SrGa2Te4(010) with a ZnO(0001)A overlayer / r2SCAN+rVV10 / interfacial work of separation: 1.05 J/m2 / minimum distance across the interface d_min: 2.37 Å / interface dipole potential: 1.22 eV
BaAu2O4(101) with a TlInTe2(211) overlayer / r2SCAN+rVV10 / interfacial work of separation: 1.52 J/m2 / minimum distance across the interface d_min: 2.02 Å / interface dipole potential: 0.52 eV